Calculated properties

PBEsol run on orthorhombic Li3Ca3Zn5Sn intermetallic (Imm2) (remark: doubtful: the cell and its end members may not have kept one structure) finished: energy of mixing from Ca6Zn5Sn and Li6Zn5Sn in the Immm structure = 54.48 meV/atom